DFT results

[optB88-vdW] Sc4GeSe2Te (space group P2/m): average DOS within approximately ±0.2 eV of the Fermi level = 0.452 states/eV per atom
[DFT (PBEsol)] GaZn2Zr (space group I4/mmm): orientationally averaged ρλ figure of merit = 9.563 10⁻¹⁶ Ω m², in-plane ρ0 × λ (⊥ c) = 10.56 10⁻¹⁶ Ω m², out-of-plane (c-axis) ρλ product = 8.038 10⁻¹⁶ Ω m², Poisson's ratio (Hill) = 0.327, polycrystalline longitudinal sound velocity = 4.612 km s⁻¹, transverse acoustic velocity vT in polycrystalline form = 2.336 km s⁻¹